Computed values

HSE06 gives BaO₆SiTe (P312) a calculated band-gap energy of 5.3 eV.
B3LYP predicts that Cu₇N₁₆P₈Pt (I-4) has a calculated band-gap energy of 2.3 eV.